Relaxed structures from a DFT study of interstitial O near the interface of Al2O3 on Ge(001)

They can include metastable forms and reference structures, such as a clean host or a free molecule. Learned potentials proposed many of the starting structures, and made any amorphous part.

A periodic cell (Al52Ge96H4O91, charge -2), relaxed in HSE06:
243
Lattice="11.3521 0 0 0 11.3521 0 0.9681 0.4424 29.8057" pbc="T T T"
O 8.413 8.692 0.02
Ge 2.101 1.922 0.473
Ge 4.598 4.42 0.533
Ge 5.034 10.504 0.456
Ge 7.469 1.372 0.705
Ge 10.588 4.807 0.701
Ge 1.056 6.477 0.797
Ge 7.104 6.956 0.778
Ge 9.754 9.571 0.778
O 5.984 5.558 0.934
Ge 3.313 0.242 1.871
Ge 5.965 2.883 1.914
Ge 0.313 2.965 1.885
Ge 5.898 8.707 1.923
Ge 3.029 5.664 1.967
Ge 0.173 8.415 2.023
Ge 8.849 5.806 2.074
Ge 8.787 11.33 2.158
Ge 1.72 10.051 3.186
Ge 7.353 4.341 3.34
Ge 4.445 7.223 3.282
Ge 10.278 1.502 3.357
Ge 4.61 1.529 3.468
Ge 1.722 4.248 3.467
Ge 7.327 9.944 3.512
Ge 10.164 7.173 3.6
Ge 5.923 5.806 4.722
Ge 3.066 8.629 4.735
Ge 0.352 0.083 4.752
Ge 8.794 2.923 4.767
Ge 5.966 0.074 4.881
Ge 3.156 2.895 4.887
Ge 0.293 5.703 4.863
Ge 8.76 8.601 4.957
Ge 10.203 4.308 6.247
Ge 4.559 4.392 6.225
Ge 1.688 7.2 6.224
Ge 4.497 10.007 6.221
Ge 10.243 10.062 6.236
Ge 1.723 1.475 6.269
Ge 7.409 1.509 6.251
Ge 7.321 7.148 6.274
Ge 5.971 2.951 7.644
Ge 3.127 5.792 7.646
Ge 0.279 2.915 7.662
Ge 8.792 5.743 7.657
Ge 0.267 8.606 7.657
Ge 5.924 8.614 7.658
Ge 3.135 11.418 7.681
Ge 8.83 11.463 7.68
Ge 4.556 1.517 9.084
Ge 10.229 1.528 9.111
Ge 7.397 4.338 9.084
Ge 1.7 4.362 9.074
Ge 4.524 7.207 9.082
Ge 10.194 7.183 9.094
Ge 1.694 10.018 9.07
Ge 7.373 10.033 9.077
Ge 5.983 5.795 10.449
Ge 3.09 2.908 10.499
Ge 8.799 2.934 10.525
Ge 11.643 5.783 10.524
Ge 3.092 8.611 10.488
Ge 8.776 8.611 10.518
Ge 6.004 11.487 10.527
Ge 11.67 11.462 10.486
Ge 4.556 4.37 11.809
Ge 10.245 4.322 11.941
Ge 7.342 7.183 11.947
Ge 4.504 10.054 11.861
Ge 10.223 10.085 11.87
Ge 1.68 1.497 11.993
Ge 7.43 1.538 12.008
Ge 1.689 7.246 11.965
Ge 3.171 5.756 13.246
Ge 5.933 3.029 13.301
Ge 8.825 5.759 13.321
Ge 5.866 8.647 13.295
Ge 11.62 8.751 13.348
Ge 11.548 2.844 13.45
Ge 3.139 11.415 13.382
Ge 8.952 11.492 13.403
Ge 1.792 4.3 14.636
Ge 7.351 10.081 14.592
Ge 4.642 1.487 14.717
Ge 4.469 7.19 14.748
Ge 10.182 7.298 14.683
Ge 7.443 4.316 14.778
Ge 1.644 10.145 14.915
Ge 10.123 1.603 15.141
Ge 11.768 5.886 15.833
Ge 6.452 0.497 15.963
Ge 6.26 6.059 16
Ge 8.55 8.576 16.033
Ge 3.101 2.787 16.103
Ge 2.784 8.354 16.152
Ge 7.942 2.47 16.366
Ge 0.573 0.434 16.563
O 7.451 7.251 16.675
O 1.502 7.062 16.818
H 11.049 5.206 17.013
O 1.766 1.907 17.085
H 5.949 11.495 17.349
O 6.385 3.155 17.378
O 9.094 9.494 17.383
O 3.604 9.11 17.46
O 3.583 3.541 17.641
O 5.783 5.855 17.728
O 8.712 2.334 18.046
O 11.706 11 18.081
O 6.477 9.162 18.213
Al 5.257 4.224 18.399
Al 1.844 3.15 18.57
Al 0.997 6.764 18.586
Al 6.599 7.362 18.556
Al 4.783 9.182 18.697
O 1.696 5.094 18.788
Al 7.056 2.412 18.966
O 11.412 3.064 18.977
Al 8.363 9.368 18.998
O 5.809 1.251 19.177
O 1.264 8.338 19.168
O 10.758 6.212 19.324
O 8.147 7.577 19.388
Al 11.702 9.791 19.388
Al 9.865 2.224 19.543
O 5.06 7.69 19.587
O 6.601 3.941 19.739
O 4.371 4.785 19.82
O 10.073 9.16 19.836
O 4.458 10.408 19.923
Al 11.197 4.581 20.02
O 7.727 10.655 20.054
O 2.497 3.014 20.218
Al 6.042 11.29 20.205
O 8.116 1.895 20.334
Al 2.712 4.931 20.316
Al 9.802 7.436 20.339
O 10.268 0.716 20.575
O 9.757 3.753 20.661
O 1.359 10.711 20.698
Al 5.624 4.445 21.14
O 2.949 6.582 21.063
Al 3.1 10.496 21.092
O 1.067 4.954 21.251
Al 4.516 7.511 21.281
Al 8.532 0.329 21.373
Al 8.392 3.141 21.59
Al 11.626 0.462 21.676
O 5.662 6.148 21.689
O 11.175 7.357 21.727
O 8.787 6.981 21.809
Al 2.707 2.412 21.882
Al 1.398 6.581 21.932
O 3.456 0.68 21.996
O 3.511 9.01 22.002
O 6.283 11.568 21.965
O 4.561 3.321 22.053
O 6.268 8.536 22.107
O 0.976 1.916 22.34
O 7.256 4.231 22.336
Al 7.083 7 22.279
O 8.787 1.709 22.57
O 8.507 10.374 22.701
Al 4.92 0.632 23.03
Al 10.038 7.104 23.073
Al 6.774 9.878 23.133
O 11.289 10.936 23.182
O 2.58 3.272 23.502
O 1.76 6.6 23.572
Al 4.297 3.487 23.798
Al 3.846 9.106 23.769
O 5.111 10.41 23.821
O 7.422 6.463 23.938
Al 9.785 10.282 24.012
Al 0.911 2.719 24.113
Al 7.114 4.622 24.101
O 10.396 5.782 24.23
O 10.002 8.48 24.152
O 4.828 1.849 24.294
Al 8.856 1.863 24.284
O 4.414 7.606 24.327
O 10.287 2.91 24.42
O 5.305 4.792 24.502
O 7.348 2.776 24.581
Al 1.054 10.977 24.619
O 2.585 10.05 24.653
Al 12.145 5.933 24.758
O 7.117 9.15 24.84
O 9 11.608 24.997
O 1.34 1.288 25.116
O 0.876 4.243 25.229
Al 9.965 4.402 25.412
Al 4.821 6.362 25.424
Al 7.623 7.495 25.374
O 11.169 10.117 25.562
O 8.155 4.72 25.665
Al 10.691 8.277 25.939
Al 5.145 1.458 26.024
O 12.035 7.089 26.061
O 6.567 0.425 26.185
Al 7.302 3.262 26.319
Al 6.433 10.009 26.299
O 6.289 6.886 26.399
O 9.024 7.682 26.388
Al 3.226 10.152 26.395
O 3.706 0.613 26.478
O 3.749 5.776 26.694
O 5.583 3.043 26.789
Al 8.398 11.708 26.752
Al 2.166 1.518 26.925
O 2.841 3.192 26.866
O 4.874 9.647 26.908
O 8.452 2.169 26.972
O 2.79 8.48 26.972
Al 0.996 3.917 27.056
O 10.426 4.026 27.052
O 1.677 10.958 27.222
Al 2.142 6.79 27.306
O 7.924 10 27.323
Al 11.242 10.588 27.437
O 10.004 0.451 27.539
O 11.961 2.232 27.551
Al 4.188 4.149 27.6
O 10.691 8.931 27.63
Al 10.15 2.319 27.784
O 1.46 5.307 27.917
Al 8.969 8.676 28.026
Al 6.306 6.778 28.202
O 5.712 5.109 28.527
Al 3.853 8.597 28.466
O 7.948 7.359 28.753
H 5.535 10.49 28.906
O 2.578 1.298 28.961
O 2.592 7.333 29.006
O 5.28 7.843 29.019
Al 2.08 10.99 29.007
H 10.86 4.917 29.208
O 11.722 10.757 29.297
O 4.027 3.609 29.424
O 9.582 2.567 29.451
O 3.278 9.917 29.464
O 7.281 0.729 29.689

A periodic cell (Al52Ge96H4O91, charge +1, net moment 1 μB), relaxed in HSE06:
243
Lattice="11.3521 0 0 0 11.3521 0 0.9681 0.4424 29.8057" pbc="T T T"
O 8.462 8.591 0.043
Ge 3.969 4.423 0.331
Ge 4.986 10.565 0.422
Ge 1.955 1.863 0.597
Ge 7.558 1.329 0.694
O 5.535 3.795 0.746
Ge 10.579 4.821 0.72
Ge 1.025 6.524 0.786
Ge 7.362 7.306 0.768
Ge 9.827 9.561 0.828
Ge 3.318 0.269 1.911
Ge 5.794 8.742 1.925
Ge 0.235 2.976 1.963
Ge 6.236 2.84 2.084
Ge 2.934 5.756 2.076
Ge 8.829 5.804 2.088
Ge 0.225 8.43 2.072
Ge 8.8 11.289 2.178
Ge 1.753 10.079 3.23
Ge 4.466 7.226 3.344
Ge 10.253 1.483 3.416
Ge 4.617 1.584 3.486
Ge 1.673 4.245 3.521
Ge 7.442 4.389 3.501
Ge 7.293 9.94 3.519
Ge 10.157 7.199 3.61
Ge 0.365 0.091 4.792
Ge 5.939 5.829 4.804
Ge 3.074 8.646 4.779
Ge 5.965 0.104 4.893
Ge 3.154 2.923 4.919
Ge 8.846 2.918 4.87
Ge 0.269 5.726 4.902
Ge 8.747 8.621 4.97
Ge 1.687 7.213 6.247
Ge 4.515 10.027 6.246
Ge 1.733 1.489 6.297
Ge 7.402 1.518 6.29
Ge 10.233 4.324 6.319
Ge 4.555 4.403 6.267
Ge 7.339 7.18 6.324
Ge 10.24 10.073 6.253
Ge 8.835 0.122 7.703
Ge 0.31 2.925 7.71
Ge 5.972 2.963 7.676
Ge 3.127 5.813 7.674
Ge 8.796 5.756 7.698
Ge 0.267 8.622 7.673
Ge 5.932 8.638 7.693
Ge 3.143 11.43 7.703
Ge 4.564 1.523 9.102
Ge 10.236 1.538 9.128
Ge 7.398 4.349 9.111
Ge 1.726 4.376 9.106
Ge 4.53 7.223 9.104
Ge 10.207 7.197 9.113
Ge 1.698 10.028 9.082
Ge 7.383 10.048 9.101
Ge 3.121 2.925 10.519
Ge 8.805 2.942 10.541
Ge 5.985 5.806 10.474
Ge 11.657 5.798 10.535
Ge 3.094 8.624 10.506
Ge 8.784 8.624 10.534
Ge 6.004 11.493 10.544
Ge 11.677 11.472 10.5
Ge 4.576 4.379 11.841
Ge 10.261 4.333 11.935
Ge 4.509 10.06 11.874
Ge 10.24 10.088 11.877
Ge 1.711 1.501 11.982
Ge 7.431 1.542 12.011
Ge 1.702 7.249 11.974
Ge 7.349 7.197 11.956
Ge 5.948 3.019 13.331
Ge 3.179 5.763 13.266
Ge 8.855 5.779 13.32
Ge 5.87 8.654 13.312
Ge 11.587 2.867 13.427
Ge 11.621 8.745 13.356
Ge 3.148 11.431 13.399
Ge 8.939 11.488 13.401
Ge 7.367 10.067 14.609
Ge 4.652 1.481 14.748
Ge 1.807 4.305 14.651
Ge 10.201 7.297 14.705
Ge 7.481 4.327 14.758
Ge 4.479 7.194 14.755
Ge 1.648 10.135 14.894
Ge 10.182 1.59 15.06
Ge 11.776 5.876 15.853
Ge 6.436 0.441 15.998
Ge 6.284 6.057 16.019
Ge 8.565 8.565 16.049
Ge 3.108 2.791 16.119
Ge 2.775 8.345 16.183
Ge 7.814 2.486 16.433
Ge 0.604 0.453 16.592
O 7.476 7.237 16.676
O 1.506 7.059 16.829
H 11.056 5.193 17.028
O 1.765 1.911 17.094
O 6.349 3.153 17.371
O 9.098 9.504 17.383
H 5.945 11.5 17.404
O 3.592 9.129 17.465
O 3.573 3.554 17.652
O 5.782 5.857 17.731
O 8.686 2.337 18.043
O 11.7 11.007 18.079
O 6.469 9.149 18.197
Al 5.225 4.242 18.419
Al 1.835 3.175 18.591
Al 0.988 6.771 18.606
Al 6.587 7.362 18.585
Al 4.779 9.182 18.7
O 1.688 5.105 18.812
Al 7.044 2.421 19.008
O 11.402 3.08 18.97
Al 8.358 9.373 18.997
O 5.797 1.263 19.18
O 1.26 8.35 19.165
O 10.749 6.218 19.329
O 8.139 7.584 19.396
Al 11.691 9.796 19.396
Al 9.866 2.235 19.547
O 5.049 7.691 19.592
O 6.573 3.958 19.714
O 4.35 4.791 19.841
O 10.062 9.169 19.835
O 4.456 10.422 19.906
Al 11.197 4.594 20.037
O 7.717 10.669 20.034
O 2.48 3.031 20.234
Al 6.033 11.295 20.204
Al 2.699 4.948 20.35
Al 9.791 7.444 20.338
O 8.113 1.91 20.353
O 10.265 0.712 20.546
O 9.77 3.747 20.678
O 1.353 10.724 20.685
Al 5.622 4.434 21.147
O 2.951 6.597 21.094
Al 3.095 10.515 21.068
O 1.055 4.989 21.28
Al 4.525 7.52 21.299
Al 8.538 0.321 21.355
Al 8.429 3.123 21.63
Al 11.614 0.462 21.661
O 5.661 6.138 21.683
O 11.164 7.391 21.716
O 8.784 6.971 21.812
Al 2.717 2.403 21.878
Al 1.392 6.633 21.935
O 3.46 0.68 21.996
O 3.502 9.036 21.973
O 6.285 11.558 21.965
O 4.574 3.289 22.058
O 6.26 8.529 22.078
O 0.971 1.907 22.333
O 7.264 4.22 22.313
Al 7.078 6.991 22.262
O 8.849 1.674 22.574
O 8.499 10.345 22.667
Al 4.926 0.64 23.035
Al 10.041 7.096 23.058
Al 6.761 9.875 23.1
O 11.276 10.903 23.159
O 2.579 3.268 23.493
O 1.704 6.726 23.591
Al 3.843 9.132 23.723
Al 4.299 3.457 23.805
O 5.118 10.413 23.827
O 7.392 6.441 23.926
Al 9.764 10.25 23.959
Al 0.908 2.708 24.073
Al 7.117 4.591 24.078
O 10.4 5.786 24.231
O 4.452 7.626 24.205
O 9.976 8.456 24.168
O 4.828 1.832 24.318
Al 8.893 1.837 24.292
O 10.315 2.903 24.434
O 7.389 2.764 24.521
O 5.305 4.781 24.475
O 2.59 10.048 24.642
Al 1.043 10.938 24.577
Al 12.148 5.931 24.739
O 7.115 9.13 24.82
O 9.029 11.558 24.981
O 1.335 1.255 25.07
O 0.891 4.249 25.204
Al 4.821 6.37 25.285
Al 7.594 7.472 25.339
Al 9.958 4.407 25.404
O 11.207 10.057 25.568
O 8.164 4.706 25.651
Al 10.67 8.241 25.918
Al 5.176 1.478 26.064
O 11.991 7.004 26.136
O 6.585 11.736 26.183
Al 7.33 3.217 26.271
Al 6.406 9.984 26.262
O 3.568 5.946 26.43
O 6.234 6.906 26.381
O 8.989 7.597 26.382
Al 3.225 10.182 26.37
O 3.718 0.607 26.498
O 2.81 3.149 26.741
Al 8.404 11.662 26.714
Al 2.135 1.487 26.797
O 8.554 2.142 26.846
O 5.705 2.978 26.795
O 4.855 9.613 26.921
Al 0.967 3.882 26.994
O 2.709 8.571 27.016
O 10.474 4.084 27.064
Al 2.127 6.873 27.232
O 1.658 10.991 27.22
O 7.893 9.935 27.321
Al 11.229 10.539 27.406
O 11.947 2.204 27.482
Al 3.57 4.496 27.58
O 10.631 8.887 27.619
O 9.984 11.741 27.565
Al 10.159 2.283 27.741
O 1.817 5.15 27.9
Al 8.909 8.586 27.923
Al 6.17 6.859 28.16
O 5.188 5.346 28.445
Al 3.835 8.664 28.474
O 7.869 7.306 28.843
H 5.508 10.581 28.855
O 2.595 7.311 28.984
Al 2.056 11.002 28.99
O 2.478 1.318 29.05
O 5.274 7.946 29.097
H 10.955 4.959 29.162
O 11.706 10.677 29.282
O 9.603 2.561 29.41
O 3.77 3.641 29.488
O 3.251 9.945 29.509
O 7.287 0.752 29.73

A periodic cell (Al52Ge96H4O91, charge -1, net moment 1 μB), relaxed in HSE06:
243
Lattice="11.3521 0 0 0 11.3521 0 0.9681 0.4424 29.8057" pbc="T T T"
O 8.408 8.692 0.026
O 5.845 5.485 0.328
Ge 4.325 4.358 0.447
Ge 4.958 10.489 0.408
Ge 1.979 1.86 0.596
Ge 7.417 1.399 0.653
Ge 10.557 4.806 0.711
Ge 7.013 6.874 0.674
Ge 9.726 9.595 0.747
Ge 1.018 6.511 0.778
Ge 3.269 0.196 1.907
Ge 5.86 2.916 1.883
Ge 0.214 2.951 1.946
Ge 5.82 8.65 1.851
Ge 2.969 5.696 2.03
Ge 8.757 5.772 2.033
Ge 0.134 8.439 2.051
Ge 8.731 11.348 2.159
Ge 1.676 10.047 3.215
Ge 7.277 4.329 3.339
Ge 4.398 7.241 3.308
Ge 10.19 1.502 3.396
Ge 4.556 1.535 3.461
Ge 1.646 4.255 3.481
Ge 7.25 9.921 3.45
Ge 10.075 7.169 3.558
Ge 5.869 5.81 4.748
Ge 0.295 0.08 4.777
Ge 8.713 2.919 4.799
Ge 3.008 8.632 4.776
Ge 3.097 2.899 4.896
Ge 0.209 5.71 4.867
Ge 8.695 8.607 4.938
Ge 5.917 11.417 4.869
Ge 4.504 4.385 6.234
Ge 1.623 7.191 6.23
Ge 4.452 10.015 6.231
Ge 10.183 10.052 6.235
Ge 1.668 1.48 6.279
Ge 7.341 1.494 6.263
Ge 10.135 4.315 6.257
Ge 7.275 7.159 6.28
Ge 5.915 2.946 7.661
Ge 11.576 2.92 7.671
Ge 3.071 5.788 7.657
Ge 8.739 5.753 7.675
Ge 5.877 8.619 7.672
Ge 11.567 8.607 7.669
Ge 3.087 11.424 7.694
Ge 8.782 11.459 7.69
Ge 4.507 1.516 9.101
Ge 10.183 1.525 9.117
Ge 7.348 4.338 9.092
Ge 1.653 4.36 9.085
Ge 4.476 7.206 9.086
Ge 10.152 7.183 9.108
Ge 1.647 10.02 9.077
Ge 7.331 10.032 9.089
Ge 3.045 2.909 10.513
Ge 8.759 2.937 10.532
Ge 5.938 5.797 10.458
Ge 11.606 5.785 10.539
Ge 3.052 8.614 10.496
Ge 8.738 8.616 10.533
Ge 5.965 11.488 10.539
Ge 11.629 11.464 10.497
Ge 4.518 4.369 11.818
Ge 10.213 4.318 11.947
Ge 4.47 10.052 11.868
Ge 10.19 10.086 11.883
Ge 1.645 1.495 12.005
Ge 7.398 1.537 12.016
Ge 1.658 7.246 11.974
Ge 7.306 7.182 11.953
Ge 5.904 3.031 13.307
Ge 3.142 5.759 13.258
Ge 8.797 5.76 13.324
Ge 5.836 8.648 13.303
Ge 11.596 8.753 13.358
Ge 3.112 11.415 13.391
Ge 8.923 11.496 13.416
Ge 11.52 2.846 13.462
Ge 1.768 4.301 14.646
Ge 7.323 10.079 14.599
Ge 4.621 1.487 14.721
Ge 10.16 7.295 14.685
Ge 7.422 4.311 14.778
Ge 4.448 7.188 14.757
Ge 1.625 10.143 14.924
Ge 10.102 1.607 15.155
Ge 11.746 5.887 15.844
Ge 6.428 0.493 15.975
Ge 6.247 6.058 16.003
Ge 8.533 8.575 16.032
Ge 3.088 2.789 16.109
Ge 2.77 8.354 16.165
Ge 7.912 2.474 16.386
Ge 0.566 0.442 16.57
O 7.452 7.239 16.667
O 1.487 7.062 16.819
H 11.031 5.208 17.025
O 1.761 1.907 17.088
O 6.385 3.154 17.374
O 9.098 9.494 17.369
H 5.913 11.495 17.358
O 3.609 9.109 17.458
O 3.581 3.542 17.641
O 5.777 5.856 17.728
O 8.714 2.34 18.052
O 11.713 10.992 18.075
O 6.486 9.155 18.198
Al 5.258 4.226 18.407
Al 1.853 3.16 18.585
Al 1.001 6.764 18.596
Al 6.605 7.358 18.565
Al 4.795 9.181 18.694
O 1.708 5.101 18.803
Al 7.07 2.42 18.985
O 11.423 3.073 18.982
Al 8.378 9.368 18.992
O 5.824 1.256 19.175
O 1.281 8.338 19.171
O 10.764 6.209 19.327
O 8.157 7.577 19.386
Al 11.717 9.791 19.391
Al 9.879 2.229 19.552
O 5.073 7.692 19.589
O 6.603 3.953 19.721
O 4.378 4.782 19.831
O 10.085 9.159 19.824
O 4.479 10.414 19.915
Al 11.216 4.587 20.039
O 7.744 10.661 20.038
O 2.508 3.024 20.23
Al 6.061 11.294 20.203
Al 2.725 4.942 20.334
Al 9.808 7.437 20.337
O 8.129 1.906 20.354
O 10.288 0.713 20.559
O 9.786 3.748 20.682
O 1.384 10.72 20.687
Al 5.647 4.44 21.143
O 2.976 6.591 21.081
Al 3.125 10.506 21.087
O 1.084 4.979 21.272
Al 4.549 7.518 21.292
Al 8.539 0.323 21.373
Al 8.436 3.127 21.625
Al 11.649 0.471 21.66
O 5.68 6.142 21.691
O 11.188 7.375 21.706
O 8.804 6.98 21.82
Al 2.756 2.41 21.885
Al 1.418 6.622 21.927
O 3.498 0.679 21.999
O 3.535 9.022 21.994
O 6.329 11.578 21.957
O 4.596 3.304 22.061
O 6.286 8.524 22.099
O 1.015 1.911 22.34
O 7.285 4.241 22.311
Al 7.1 6.986 22.292
O 8.871 1.685 22.576
O 8.527 10.34 22.684
Al 4.971 0.637 23.033
Al 10.072 7.103 23.063
Al 6.802 9.844 23.145
O 11.329 10.923 23.162
O 2.616 3.274 23.505
O 1.745 6.715 23.579
Al 4.337 3.467 23.817
Al 3.885 9.115 23.753
O 5.156 10.407 23.816
O 7.425 6.45 23.954
Al 9.823 10.257 23.958
Al 0.95 2.718 24.095
Al 7.143 4.611 24.083
O 10.071 8.476 24.146
O 10.444 5.787 24.223
O 4.869 1.836 24.309
Al 8.936 1.855 24.296
O 4.483 7.623 24.294
O 10.364 2.916 24.424
O 7.428 2.787 24.497
O 5.334 4.784 24.502
O 2.633 10.069 24.642
Al 1.089 10.971 24.592
Al 0.838 5.941 24.744
O 7.128 9.091 24.853
O 9.084 11.569 24.96
O 1.375 1.282 25.106
O 0.931 4.262 25.227
Al 10.005 4.416 25.402
Al 4.851 6.361 25.388
Al 7.61 7.431 25.428
O 8.213 4.714 25.647
O 11.246 10.091 25.569
Al 10.711 8.27 25.928
Al 5.231 1.466 26.055
O 12.026 7.019 26.13
O 6.633 11.726 26.13
Al 7.378 3.221 26.249
Al 6.458 9.977 26.291
O 9.056 7.671 26.371
Al 3.263 10.202 26.375
O 3.757 0.631 26.497
O 3.568 5.941 26.502
O 6.277 6.817 26.471
Al 8.454 11.665 26.683
O 8.618 2.143 26.773
O 5.789 2.931 26.806
O 2.834 3.185 26.835
Al 2.191 1.512 26.881
O 4.888 9.645 26.92
Al 1.002 3.895 27.026
O 2.746 8.581 27.002
O 10.502 4.086 27.065
Al 2.14 6.886 27.247
O 1.707 11.001 27.231
O 7.958 9.993 27.308
Al 11.281 10.572 27.412
O 11.971 2.22 27.529
O 10.024 0.411 27.56
O 10.723 8.916 27.63
Al 10.179 2.293 27.737
Al 3.564 4.522 27.747
O 1.793 5.175 27.964
Al 8.993 8.687 27.995
Al 6.246 6.704 28.337
O 5.159 5.202 28.483
Al 3.868 8.657 28.454
O 7.951 7.417 28.683
H 5.491 10.562 28.823
O 2.548 1.312 29.017
O 2.562 7.355 28.987
Al 2.091 10.999 29.007
O 5.279 7.919 29.05
H 10.928 4.932 29.158
O 11.738 10.739 29.297
O 9.502 2.579 29.372
O 3.282 9.933 29.512
O 3.789 3.662 29.624
O 7.241 0.71 29.721
